{"compound": "Nb₂N", "space_group": "P3̄1m", "system": "rhodium impurity atoms dissolved, element-rich limits at μ_i = μ_i(pure element) or where a vacancy formation energy reaches zero, other compounds neglected", "method": "r2SCAN", "remark": "not checked against measurements; a lower, disordered structure isn't counted; this route is in doubt", "equilibrium activation energy of diffusion as an interstitial, from its most stable site (Nb-rich) [eV]": 3.73, "equilibrium activation energy of diffusion as an interstitial, from its most stable site (N-rich) [eV]": 5.31}
{"compound": "TiSi₂", "space_group": "Cmcm", "system": "gold impurity atoms dissolved, element-rich limits at μ_i = μ_i(pure element) or where a vacancy formation energy reaches zero, other compounds neglected", "method": "PBEsol on r²SCAN geometries", "remark": "not checked against measurements", "equilibrium activation energy of diffusion as an interstitial, from its most stable site (Ti-rich) [eV]": 6.09, "equilibrium activation energy of diffusion as an interstitial, from its most stable site (Si-rich) [eV]": 5.08}
{"compound": "Ni3Si", "space_group": "Pm-3m", "system": "dissolved Cu, rich limits set by the pure elements or spontaneous vacancies, ignoring other compounds", "method": "PBEsol on r²SCAN geometries", "remark": "not checked against measurements", "equilibrium activation energy of diffusion as an interstitial, from its most stable site (Ni-rich) [eV]": 3.98, "equilibrium activation energy of diffusion as an interstitial, from its most stable site (Si-rich) [eV]": 4.68}
{"compound": "Pd₂Si", "space_group": "P6̄2m", "system": "nickel impurity atoms dissolved, element-rich limits at μ_i = μ_i(pure element) or where a vacancy formation energy reaches zero, other compounds neglected", "method": "PBEsol on r²SCAN geometries", "remark": "not checked against measurements; this route is in doubt", "equilibrium activation energy of diffusion as an interstitial, from its most stable site (Pd-rich) [eV]": 2.24, "equilibrium activation energy of diffusion as an interstitial, from its most stable site (Si-rich) [eV]": 3.34}
{"compound": "WC", "space_group": "P6̄m2", "system": "zinc impurity atoms dissolved, element-rich limits at μ_i = μ_i(pure element) or where a vacancy formation energy reaches zero, other compounds neglected", "method": "r2SCAN", "remark": "not checked against measurements", "equilibrium activation energy of diffusion as an interstitial, from its most stable site (W-rich) [eV]": 5.72, "equilibrium activation energy of diffusion as an interstitial, from its most stable site (C-rich) [eV]": 6.19}
{"compound": "TaSi₂", "space_group": "P6₂22", "system": "niobium impurity atoms dissolved, element-rich limits at μ_i = μ_i(pure element) or where a vacancy formation energy reaches zero, other compounds neglected", "method": "r2SCAN", "remark": "not checked against measurements", "equilibrium activation energy of diffusion as an interstitial, from its most stable site (Ta-rich) [eV]": 6.68, "equilibrium activation energy of diffusion as an interstitial, from its most stable site (Si-rich) [eV]": 8.05}
{"compound": "TiB₂", "space_group": "P6/mmm", "system": "iridium impurity atoms dissolved, element-rich limits at μ_i = μ_i(pure element) or where a vacancy formation energy reaches zero, other compounds neglected", "method": "RPBE on r²SCAN geometries", "remark": "not checked against measurements; may not be converged with the cell's size; this route is in doubt", "equilibrium activation energy of diffusion as an interstitial, from its most stable site (Ti-rich) [eV]": 6.83, "equilibrium activation energy of diffusion as an interstitial, from its most stable site (B-rich) [eV]": 9.55}
{"compound": "RhSi", "space_group": "Pnma", "system": "antimony impurity atoms dissolved, element-rich limits at μ_i = μ_i(pure element) or where a vacancy formation energy reaches zero, other compounds neglected", "method": "RPBE on r²SCAN geometries", "remark": "not checked against measurements", "equilibrium activation energy of diffusion as an interstitial, from its most stable site (Rh-rich) [eV]": 6.03, "equilibrium activation energy of diffusion as an interstitial, from its most stable site (Si-rich) [eV]": 4.45}
{"compound": "Ni₂Si", "space_group": "Pnma", "system": "cadmium impurity atoms dissolved, element-rich limits at μ_i = μ_i(pure element) or where a vacancy formation energy reaches zero, other compounds neglected", "method": "r2SCAN", "remark": "not checked against measurements; the whole cell distorts, so it may depend on the cell's size; this route is in doubt", "equilibrium activation energy of diffusion as an interstitial, from its most stable site (Ni-rich) [eV]": 6.13, "equilibrium activation energy of diffusion as an interstitial, from its most stable site (Si-rich) [eV]": 4.87}
{"compound": "IrSi", "space_group": "Pnma", "system": "rhodium impurity atoms dissolved, element-rich limits at μ_i = μ_i(pure element) or where a vacancy formation energy reaches zero, other compounds neglected", "method": "optB86b-vdW on r²SCAN geometries", "remark": "not checked against measurements", "equilibrium activation energy of diffusion as an interstitial, from its most stable site (Ir-rich) [eV]": 3.61, "equilibrium activation energy of diffusion as an interstitial, from its most stable site (Si-rich) [eV]": 4.90}
{"compound": "Mo₃Si", "space_group": "Pm3̄n", "system": "aluminum impurity atoms dissolved, element-rich limits at μ_i = μ_i(pure element) or where a vacancy formation energy reaches zero, other compounds neglected", "method": "PBEsol on r²SCAN geometries", "remark": "not checked against measurements; this route is in doubt", "equilibrium activation energy of diffusion as an interstitial, from its most stable site (Mo-rich) [eV]": 8.46, "equilibrium activation energy of diffusion as an interstitial, from its most stable site (Si-rich) [eV]": 6.98}
{"compound": "WSi2", "space_group": "I4/mmm", "system": "dissolved Rh, rich limits set by the pure elements or spontaneous vacancies, ignoring other compounds", "method": "PBEsol on r²SCAN geometries", "remark": "not checked against measurements; may not be converged with the cell's size; this route is in doubt", "equilibrium activation energy of diffusion as an interstitial, from its most stable site (W-rich) [eV]": 6.49, "equilibrium activation energy of diffusion as an interstitial, from its most stable site (Si-rich) [eV]": 7.83}
{"compound": "NbSi₂", "space_group": "P6₂22", "system": "tantalum impurity atoms dissolved, element-rich limits at μ_i = μ_i(pure element) or where a vacancy formation energy reaches zero, other compounds neglected", "method": "optB86b-vdW on r²SCAN geometries", "remark": "not checked against measurements", "equilibrium activation energy of diffusion as an interstitial, from its most stable site (Nb-rich) [eV]": 5.24, "equilibrium activation energy of diffusion as an interstitial, from its most stable site (Si-rich) [eV]": 6.84}
{"compound": "MoP", "space_group": "P6̄m2", "system": "titanium impurity atoms dissolved, element-rich limits at μ_i = μ_i(pure element) or where a vacancy formation energy reaches zero, other compounds neglected", "method": "PBEsol on r²SCAN geometries", "remark": "not checked against measurements", "equilibrium activation energy of diffusion as an interstitial, from its most stable site (Mo-rich) [eV]": 7.19, "equilibrium activation energy of diffusion as an interstitial, from its most stable site (P-rich) [eV]": 8.71}
{"compound": "ZrB2", "space_group": "P6/mmm", "system": "dissolved Ag, rich limits set by the pure elements or spontaneous vacancies, ignoring other compounds", "method": "optB86b-vdW on r²SCAN geometries", "remark": "not checked against measurements; may not be converged with the cell's size; this route is in doubt", "equilibrium activation energy of diffusion as an interstitial, from its most stable site (Zr-rich) [eV]": 9.40, "equilibrium activation energy of diffusion as an interstitial, from its most stable site (B-rich) [eV]": 10.64}